{"compound": "AgAsS2", "space_group": "R-3", "system": "P-on-S substitution (PS)", "method": "the study of a defect (r2SCAN, along one configuration coordinate)", "room-temperature linewidth of the acceptor emission band [eV]": 0.30, "Huang–Rhys parameter S of the defect center": 14.3}
{"compound": "perchlorobenzene", "space_group": "P2_1/c", "system": "B-on-C substitution (BC)", "method": "the study of a defect (r2SCAN+rVV10, along one configuration coordinate)", "room-temperature linewidth of the acceptor emission band [eV]": 0.32, "Huang–Rhys parameter S of the defect center": 1.3}
{"compound": "ZnBe2SeS2", "space_group": "Cmc21", "system": "P on S's site", "method": "the study of a defect (r2SCAN, along one configuration coordinate)", "room-temperature linewidth of the acceptor emission band [eV]": 0.39, "Huang–Rhys parameter S of the defect center": 7.2}
{"compound": "CsLaMgTe3", "space_group": "Cmcm", "system": "Li-on-Mg substitution (LiMg)", "method": "r2SCAN", "room-temperature linewidth of the acceptor emission band [eV]": 0.44}
{"compound": "Ag2GeTeS2", "space_group": "Imm2", "system": "P on S's site", "method": "the study of a defect (r2SCAN+rVV10, along one configuration coordinate)", "room-temperature linewidth of the acceptor emission band [eV]": 0.18}
{"compound": "GaCH3Te", "space_group": "C2", "system": "Zn-on-Ga substitution (ZnGa)", "method": "the study of a defect (r2SCAN+rVV10, along one configuration coordinate)", "room-temperature linewidth of the acceptor emission band [eV]": 0.29, "Huang–Rhys parameter S of the defect center": 9.5}
{"compound": "Li2InGaTe2Se2", "space_group": "C2", "system": "Sb-on-Te substitution (SbTe)", "method": "the study of a defect (r2SCAN+rVV10, along one configuration coordinate)", "room-temperature linewidth of the acceptor emission band [eV]": 0.32, "Huang–Rhys parameter S of the defect center": 10.7}
{"compound": "FeSi6P4", "space_group": "P1", "system": "Mn-on-Fe substitution (MnFe)", "method": "the study of a defect (r2SCAN, along one configuration coordinate)", "room-temperature linewidth of the acceptor emission band [eV]": 0.22, "Huang–Rhys parameter S of the defect center": 3.5}
{"compound": "Rb2Se", "space_group": "Pnma", "system": "As on Se's site", "method": "r2SCAN", "room-temperature linewidth of the acceptor emission band [eV]": 0.37, "Huang–Rhys parameter S of the defect center": 41.4}
{"compound": "AgGaSeS", "space_group": "Cc", "system": "P-on-S substitution (PS)", "method": "the study of a defect (r2SCAN, along one configuration coordinate)", "room-temperature linewidth of the acceptor emission band [eV]": 0.21}
{"compound": "Li2HgAl2S5", "space_group": "C222_1", "system": "P-on-S substitution (PS)", "method": "the study of a defect (r2SCAN, along one configuration coordinate)", "room-temperature linewidth of the acceptor emission band [eV]": 0.43, "Huang–Rhys parameter S of the defect center": 13.6}
{"compound": "BaSe", "space_group": "P63/mmc", "system": "K on Ba's site", "method": "the study of a defect (r2SCAN, along one configuration coordinate)", "room-temperature linewidth of the acceptor emission band [eV]": 0.37, "Huang–Rhys parameter S of the defect center": 31.3}